First-principles data

non-crystalline In–Ga–Zn oxide with [In]:[Ga]:[Zn] = 1:3:2, In atom (neighbours O at 2.12, 2.13, 2.14, 2.22, 2.26 and 2.27 Å; nearest metal Zn at 2.98 Å; 3.53 Å from the defect) at an O vacancy (charge +2; the missing O was bonded to 2 Ga; nearest metals Ga at 1.6 Å, Ga at 2.7 Å, Zn at 2.8 Å, Ga at 3.1 Å and In at 3.5 Å) by LAK ΔSCF on r2SCAN geometries (remark: not checked against measurements; a learned potential made the glass; includes a lasting rearrangement of the glass; without the cell's charged background, about 0.2 eV higher per unit of positive charge) => In 3d XPS binding energy shift vs. the mean over In atoms in the defect-free film -0.45 eV
non-crystalline In–Ga–Zn oxide with [In]:[Ga]:[Zn] = 2:1:3, nearest metal to an H on metal at an O vacancy holding one H (charge +1) by LAK ΔSCF on r2SCAN geometries (remark: not checked against measurements; a learned potential made the glass; without the cell's charged background, about 0.2 eV higher per unit of positive charge; some sites include a lasting rearrangement of the glass) => mean In 3d core-level binding-energy shift over 7 In sites (relative to the In mean in the defect-free film) 0.19 eV, In 3d XPS binding-energy shift from the element's average in the defect-free film (lowest of 7 sites occupied by In) -0.24 eV, In 3d chemical shift with respect to the average In 3d binding energy in the defect-free film, highest of 7 sites where that atom is indium 0.55 eV, In 3d XPS binding energy shift from the indium average of the defect-free film, mean of the 4 sites coordinated to 4 O and 1 H 0.29 eV, In 3d XPS binding energy shift from the indium average of the defect-free film, mean of the 3 sites coordinated to 5 O and 1 H 0.05 eV, mean Zn 2p core-level binding-energy shift over 10 Zn sites (relative to the Zn mean in the defect-free film) 0.29 eV
indium zinc oxide (amorphous, 1 In per 2 Zn), In atom (with a share of the trapped electrons; neighbours O at 2.16, 2.17, 2.22 and 2.34 Å; nearest metal Zn at 2.80 Å; 1.85 Å from the defect) at an O vacancy holding one H (charge -1; as H on metal; the missing O was bonded to 2 In and 2 Zn; nearest metals In at 1.9 Å, Zn at 2.1 Å, Zn at 2.1 Å, In at 2.2 Å and Zn at 3.5 Å) by HSE06 ΔSCF on r2SCAN geometries (remark: not checked against measurements; a learned potential made the glass; it may ionize in a larger cell; metals trap two of the electrons, and in HSE06 such forms are almost never as stable as charge +1; without the cell's charged background, about 0.2 eV higher per unit of positive charge) => In 3d XPS binding energy shift vs. the mean over In atoms in the defect-free film -0.79 eV
indium gallium oxide (amorphous, 2 In per 1 Ga), In atom (with a share of the trapped electrons; neighbours O at 2.14, 2.20 and 2.38 Å; nearest metal In at 3.33 Å; 2.53 Å from the defect) at interstitial H (charge -1; as a hydroxyl; nearest metals Ga at 2.4 Å, In at 2.5 Å, In at 2.7 Å, In at 2.9 Å and In at 3.0 Å) by r2SCAN ΔSCF (remark: not checked against measurements; a learned potential made the glass; the structure isn't a minimum in HSE06; it may ionize in a larger cell; metals trap two of the electrons, and in HSE06 such forms are almost never as stable as charge +1; without the cell's charged background, about 0.2 eV higher per unit of positive charge) => In 3d XPS binding energy shift vs. the mean over In atoms in the defect-free film -1.19 eV